Calculated properties

LaInS2 in P63/mmc was studied in MACE-MPA-0 (machine-learned potential) (remark: without LO-TO splitting), where its ω_max(Γ) equals 258 1/cm.